Q: What does PBEsol give for MoTaV2Ge2 (P4mm)?
A: The density of states within about 0.2 eV of the Fermi level is 0.751 states/eV per atom, the Drude plasma energy (mean over directions) is 3.795 eV, the Drude plasma energy (in the basal plane) is 4.067 eV, the Drude plasma energy (along c) is 3.182 eV, the resistivity times mean free path, ρλ (mean over directions) is 10.58 10⁻¹⁶ Ω m² and the resistivity times mean free path, ρλ (in the basal plane) is 9.534 10⁻¹⁶ Ω m².

Task: estimate the PBEsol result for zinc-blende MgSe (F-43m) (-1.5% biaxial strain in the (110) plane).
Answer: theoretical band gap 2.49 eV
As measured, unstrained MgSe (zincblende, F-43m) has a band gap of 4.0 eV.

Task: estimate the PBEsol result for Cs2Sr2PBi (No. 99) (+3% equibiaxial strain in (100), other strain components zero) (remark: doubtful).
Answer: mean electronic relative permittivity 6.698 and long-wavelength refractive index (mean over directions) 2.588

Q: What does LDA give for SbNbO4 (No. 88) (remark: doubtful: it includes the strain energy of another functional's geometry)?
A: The formation energy is -2.37 eV per atom.

Q: What does PBEsol give for PtPd2Si4 (No. 166) (under an applied pressure of 3 GPa)?
A: The lowest optical phonon at the zone centre (negative if imaginary) is 21.39 cm⁻¹.

Q: What does r2SCAN+SOC give for GaAlNP (No. 160)?
A: The volume is 15.3 Å³ per atom.

Task: estimate the PBEsol result for InAl4Sb5 (No. 44).
Answer: hole mass (harmonic mean over directions) 0.162 m_e, shear modulus (Hill average) 27.20 GPa, Young's modulus (Hill average) 69.37 GPa, Poisson's ratio (Hill average) 0.275 and Vickers hardness (empirical estimate) 4.107 GPa

Task: estimate the rVV10 result for B4P3N (Imm2).
Answer: lowest optical phonon at the zone centre (negative if imaginary) 16.41 cm⁻¹